Simulation summary

## BaIn4Ga3 (No. 123), neutral gallium on the indium site (Ga_In), calculated in a cell of 32 atoms
DFT-r2SCAN results
DOS within ~0.4 eV of E_F: 0.309 states/eV per atom

## Li3SrTa4O12 (No. 204)
DFT-HSE06 results
DOS within ~0.4 eV of E_F: 0.124 states/eV per atom

## VZrCN (No. 166)
DFT (LDA) results
DOS within ~0.4 eV of E_F: 0.476 states/eV per atom

## Ta4Te7S (No. 6)
rev-vdW-DF2 results
remark: doubtful: the cells may differ in a second way, such as a distortion that only some of them made, so their differences needn't come from the stated change
DOS within ~0.4 eV of E_F: 0.554 states/eV per atom
mixing enthalpy with respect to R3m TaS2 and R3m TaTe2: -2.389 meV atom⁻¹

## UCu2Ge2 (No. 139), hafnium at the uranium position (Hf_U), sublattice concentration 1/5
DFT-PBEsol results
DOS within ~0.4 eV of E_F: 1.164 states/eV per atom
DOS spin polarization near E_F: 65.55 %
M_tot per cell: 10.58 μB
largest atomic spin magnetic moment: 2.141 μB

## AgSn2Sb3 (No. 9), neutral vacant tin site (Va_Sn) (site 1 of 2), calculated in a cell of 36 atoms
DFT-HSE06 results
remark: doubtful: a label or description may not fit the structure that was computed
DOS within ~0.4 eV of E_F: 0.125 states/eV per atom

## Y3Pd2Ga (No. 123)
WC results
DOS within ~0.4 eV of E_F: 0.635 states/eV per atom

## Rb2CoS2 (Ibam), P substituting for S, 25% P
DFT-PBEsol results
remark: not the ground state
DOS within ~0.4 eV of E_F: 0.593 states/eV per atom
DOS spin polarization near E_F: -9.27 %
M_tot per cell: 2.95 μB
largest atomic spin magnetic moment: 1.024 μB

## Ca2Cu4AlGe3 (No. 21), silver at the copper position (Ag_Cu) (site 3 of 3), sublattice concentration 1/12
DFT-PBEsol results
DOS within ~0.4 eV of E_F: 0.387 states/eV per atom

## Sc2Sn3Bi (No. 141), antimony at the tin position (Sb_Sn) (next to 2 Bi, 6 Sc and 4 Sn), sublattice concentration 1/12
DFT-HSE06 results
DOS within ~0.4 eV of E_F: 0.379 states/eV per atom

## La4PtCu3 (Pmm2)
r²SCAN+rVV10 results
DOS within ~0.4 eV of E_F: 0.860 states/eV per atom

## Hf4N3 (No. 160), hydrogen at the nitrogen position (H_N) (site 2 of 3), 16.7% H doping
DFT-PBEsol results
remark: doubtful: the average over energy may be far from the value at the Fermi level itself, and can even change the other way
DOS within ~0.4 eV of E_F: 0.469 states/eV per atom

## BaScO3 (No. 221), tin at the scandium position (Sn_Sc), sublattice concentration 1/8
SG4 results
DOS within ~0.4 eV of E_F: 0.906 states/eV per atom

## SnGe4 (No. 88), indium at the tin position (In_Sn), sublattice concentration 1/6
OFR2 results
DOS within ~0.4 eV of E_F: 0.157 states/eV per atom

## ScPt5Sb (P4/mmm)
DFT (LDA) results
remark: doubtful: the average over energy may be far from the value at the Fermi level itself, and can even change the other way
DOS within ~0.4 eV of E_F: 0.260 states/eV per atom

## Ti3TaAl8 (Amm2), neutral Ti vacancy (site 2 of 3), 36-atom cell
DFT-HSE06 results
DOS within ~0.4 eV of E_F: 0.311 states/eV per atom